CCSD(T)//PBE0-D3(BJ) predicts that the gas-phase reaction cyclo[C(CH2CH3)CH2CH2CH2CH] → cyclo[C(CH2CH3)CHCH2CHCH] + H2 (remark: not checked against measurements) has a reaction enthalpy ΔrH at T = 298 K of 102.1 kJ/mol.
r2SCAN-D4//PBE0-D3(BJ) predicts that the gas-phase reaction MoOBr4 → MoOBr3 + Br (remark: not checked against measurements) has a reaction enthalpy ΔrH at T = 298 K of 159.5 kJ/mol.
PBE0-D3(BJ) predicts that the gas-phase reaction Pb(NMe2)4 → PbH(NMe2)3 + MeN=CH2 (remark: not checked against measurements) has a reaction enthalpy ΔHr at T = 298 K of 77.5 kJ/mol and a reaction entropy at a temperature of 298 K and a pressure of 1 bar of 186 J/(mol K).
ωB97M-V//PBE0-D3(BJ) predicts that the gas-phase reaction TiF4 + NH3 → TiF3(NH2) + HF (remark: not checked against measurements) has a reaction enthalpy ΔHr at T = 298 K of 92.6 kJ/mol, a reaction free energy at 298 K and 1 bar of 85 kJ/mol, a reaction free energy at 500 K and 1 bar of 80 kJ/mol and a reaction free energy at 700 K and 1 bar of 74 kJ/mol.
PBE0-D3(BJ) gives the gas-phase reaction AuMe3(PMe3) + HF → AuMe2F(PMe3) + CH4 (remark: not checked against measurements) a reaction enthalpy ΔHr at T = 298 K of -60.2 kJ/mol and a reaction entropy at a temperature of 298 K and a pressure of 1 bar of 1 J/(mol K).
CCSD(T)//PBE0-D3(BJ) predicts that the gas-phase reaction S(OEt)2 → S(OH)(OEt) + C2H4 (remark: not checked against measurements) has a reaction enthalpy ΔHr at T = 298 K of 68.1 kJ/mol.
PW6B95-D3(BJ)//ωB97X-D3(BJ) predicts that the addition reaction MoO₂Br₂ + SiH₄ → MoH(O)(SiH₃O)Br₂ in the gas phase (remark: not checked against measurements) has an enthalpy change of the reaction at 298 K of -44.5 kJ/mol.
PBE0-D3(BJ) predicts that the gas-phase reaction WCp2H2 + HF → WCpH2F + CpH (remark: not checked against measurements) has a reaction enthalpy ΔHr at T = 298 K of 127.8 kJ/mol and a reaction entropy at a temperature of 298 K and a pressure of 1 bar of 57 J/(mol K).